Computed values

Formula & Symmetry & Case & Method & E_form [eV/atom] & experiment \\
\hline
In2AlTe3 & C2/m, monoclinic & - & r²SCAN+rVV10 & -0.4 & - \\
SrO & P63/mmc & - & r²SCAN & -2.9 & SrO (NaCl type, Fm-3m): formation enthalpy = -3.068 eV/atom (298 K) \\
Ca2RuO5 & P-1, triclinic & - & r²SCAN & -2.1 & - \\
Mn2Pt3S6 & R-3m & - & r²SCAN & -0.6 & - \\
Ru2Ag3As5 & Cmc21 & - & r²SCAN+rVV10 & -0.2 & - \\
Tm2GeTe4 & Pc, monoclinic & - & r²SCAN+rVV10 & -1.2 & - \\
CaAl4As4S & P63mc, hexagonal & - & r²SCAN & -0.9 & - \\
Ca3Sn & Pm-3m, cubic & - & r²SCAN & -0.5 & - \\
CaIn2O2 & P21/c, monoclinic & - & r²SCAN & -1.9 & - \\
Ge3As6S & C2/m & - & r²SCAN+rVV10 & -0.1 & - \\
LaVF7 & P21/c, monoclinic & - & r²SCAN+U+rVV10 & -3.7 & - \\
BaLa3O3 & Pm-3m & - & r²SCAN & -2.4 & - \\
Ag3ScO3 & P21/m, monoclinic & - & r²SCAN & -1.4 & - \\
SrCdAlF7 & P4mm & - & r²SCAN & -3.5 & - \\
CrSn2O6 & P21212, orthorhombic & - & r²SCAN+U+rVV10 & -2.0 & - \\
Zr3NbSe8 & R-3m, rhombohedral & - & r²SCAN+rVV10 & -1.4 & - \\
Fe4AlGeSi4 & Pmma, orthorhombic & spin polarisation off & r²SCAN & -0.2 & - \\
BiNb2O7 & P63/mmc & - & r²SCAN+rVV10 & -2.2 & - \\
ordered Hf1.5Ti0.5N & Amm2, orthorhombic & - & r²SCAN & -1.4 & - \\
NiSnSb2 & Immm, orthorhombic & - & r²SCAN & -0.1 & - \\
Sn2MoO7 & P1, triclinic & - & r²SCAN+rVV10 & -2.0 & - \\
Ruddlesden-Popper Sr3Fe2O6 & - & - & HSE & -2.4 & formation enthalpy = -684.6 kcal/mol (298 K) \\
GdV & C2/c, monoclinic & - & r²SCAN & 0.0 & - \\
CuHfF2 & P-4, tetragonal & - & r²SCAN & -2.5 & - \\
MgPtMoO6 & P-1, triclinic & - & r²SCAN & -1.8 & - \\
Pt2TeSe4 & P3m1 & - & r²SCAN+rVV10 & -0.4 & - \\
PtAlO2 & R-3m & - & r²SCAN & -2.2 & - \\
PrZn3MnN4 & P2/m & - & r²SCAN & -0.5 & - \\
fergusonite lanthanum orthoniobate & C2/c, monoclinic & - & r²SCAN & -3.4 & - \\
Ni2Cr2Se5 & P3, trigonal & - & r²SCAN+rVV10 & -0.6 & - \\
CuGaO & C2/m, monoclinic & - & r²SCAN & -1.2 & - \\
Ba2ZnSe3 & Pnma, orthorhombic & spin polarisation off & r²SCAN & -1.9 & - \\